tetragonal KIn4I5 [No. 87] by DFT (r2SCAN) → hole eff. mass (directional harmonic avg.) 0.484 m_0
monoclinic Ag3GaP2O8 [No. 12] by DFT-PBEsol (remark: doubtful) → hole eff. mass (directional harmonic avg.) 4.263 m_0
tetragonal MgZnSi2Sb4 [No. 82] by DFT-PBEsol → hole eff. mass (directional harmonic avg.) 0.108 m_0
monoclinic Mg2Zn2STe2Se [No. 6] by DFT-PBEsol → hole eff. mass (directional harmonic avg.) 0.488 m_0, Hill shear modulus 18.62 GPa, E_Hill 49.65 GPa, highest Γ-point phonon frequency of the simulation cell 341.1 cm⁻¹, mixing energy relative to Mg2Zn2STe3 and Mg2Zn2SSe3 in the Pmm2 structure 5.396 meV per atom, Poisson's ratio (Voigt–Reuss–Hill average) 0.333
Ga2AlB2N5 [Imm2] by DFT (LDA) (remark: doubtful) → hole eff. mass (directional harmonic avg.) 0.792 m_0
orthorhombic MgHfGeO5 [No. 36] by r2SCAN+D3(BJ)-ATM (remark: doubtful) → hole eff. mass (directional harmonic avg.) 2.828 m_0
tetragonal Al5P3As2 [No. 119] by DFT (r2SCAN) → hole eff. mass (directional harmonic avg.) 0.324 m_0
trigonal KLiPdCl6 [No. 149] by AM05 → hole eff. mass (directional harmonic avg.) 4.421 m_0